Calculated properties

Within r2SCAN shifted to the HSE06 gap, HfOS (space group P213) is found to have a zero-frequency electronic refractive index of 2.49, an optical dielectric constant of 6.18, a refractive index at 589 nm of 2.58, a Vd of 23, a direct absorption onset at α = 1 μm⁻¹ of 4.78 eV and a calculated absorption onset relative to the band gap of 0.77 eV.